DFT results

Task: estimate the TM result for ErPtO2 (space group R-3m) (on the lattice of ErNiO2) (remark: doubtful).
Answer: DOS within ~0.2 eV of E_F 0.810 states/eV per atom, mean magnitude of the group velocity on the Fermi surface 2.620 10⁵ m/s and electron spin polarization in an energy window around E_F 5.15 %

Q: What does r²SCAN+D3(BJ) give for HfCuGa₂ intermetallic (space group Cmcm) (at 4 gigapascals)?
A: The DOS within ~0.2 eV of E_F is 0.415 states/eV per atom.